First-principles data

compound & system & method & remark & result \\
\hline
a-HfO$_2$, initially bare, with O swapped for 2 Cl at 7.5 nm⁻² & recoil ejection of HfCl4 from the surface, collective kick of the HfCl$_4$ unit (shared ligands in) along the surface normal, outward, 2 Hf–Cl and 1 Cl–Hf bonds to the surface, Hf at −1.39 Å relative to the highest atom, 1.19 nm² cell, 0 K & PBEsol on r2SCAN geometries & not checked against measurements; a learned potential made the glass & ΔE for removal of neutral HfCl$_4$ to infinity (all atoms frozen) 3.77 eV \\
H-modified Mo(110) (10.7 H nm⁻² added to the bare surface) & recoil ejection of MoH from the surface, outward-normal kick to the whole MoH group incl. shared ligands, 10 Mo-Mo, 2 Mo-H and 2 H-Mo bonds to the surface, Mo 1.06 Å below the highest atom, 0.84 nm² cell, 0 K & r2SCAN+rVV10 on r2SCAN geometries & the same calculation in r2SCAN missed its lab check on differences between elements' cohesive energies & ΔE for removal of neutral MoH to infinity (all atoms frozen) 9.05 eV \\
reconstructed amorphous Al$_2$O$_3$ with F & recoil ejection of O from the surface, oxygen at a depth of 2.28 Å from the slab's highest atom, attached through 2 O–Al bonds, recoiling perpendicularly outward, 0 K, 1.11 nm² cell & r2SCAN+rVV10 on r2SCAN geometries & not checked against measurements; a learned potential made the glass & energy cost of removing a neutral oxygen atom with all atomic positions fixed 9.25 eV \\
H-passivated Si(111) (one H per top-layer Si) after substitution of I for H at 5.2 nm⁻² & recoil ejection of SiI from the surface, T = 0 K, supercell area 1.15 nm², outward normal recoil of the whole SiI species, with its Si atom 2.45 Å deeper than the topmost atom and 3 Si–Si bonds to the surface & PBEsol on r2SCAN geometries & the same calculation in r2SCAN missed its lab check on differences between elements' cohesive energies & ΔE for removal of neutral SiI to infinity (all atoms frozen) 5.90 eV \\
F/H-terminated GaN(10$\bar{1}$0) surface, with one F atop every topmost Ga and one H atop every topmost N & recoil ejection of H from the surface, T = 0 K, cell area A = 0.99 nm², outward recoil ⊥ surface, H bound to 1 surface N, height −0.65 Å relative to the topmost atom & HSE06 on r2SCAN geometries & not checked against measurements & energy cost of removing a neutral hydrogen atom with all atomic positions fixed 5.25 eV \\
Si$_{0.5}$Ge$_{0.5}$(100)-2×1:H (one per dimer atom) after H→Cl exchange at 4.9 per nm² & recoil ejection of GeCl from the surface, kick along the outward normal to the group GeCl as a whole, which has 2 Ge-Si and 1 Ge-Ge bonds to the surface and whose Ge lies 2.10 Å below the highest atom, 1.22 nm² cell at 0 K & r2SCAN+rVV10 on r2SCAN geometries & not checked against measurements & ΔE for removal of neutral GeCl to infinity (all atoms frozen) 5.49 eV \\
β-Si3N4(0001) with 6.0 OH and 6.0 NH per nm² & recoil ejection of H from the surface, kick along the outward normal to the H atom, which has 1 H-N bond to the surface and lies 0.69 Å below the highest atom, 1.50 nm² cell at 0 K & RPBE on r2SCAN geometries & not checked against measurements & energy cost of removing a neutral hydrogen atom with all atomic positions fixed 4.59 eV \\
initially bare amorphous InGaZnO$_4$ surface modified by 3.4 added HF per nm² & recoil ejection of F from the surface, T = 0 K, cell area A = 1.16 nm², outward recoil ⊥ surface, F bound to 1 surface In, height −0.90 Å relative to the topmost atom & HSE06 on r2SCAN geometries & not checked against measurements; a learned potential made the glass & energy cost of removing a neutral fluorine atom with all atomic positions fixed 5.17 eV \\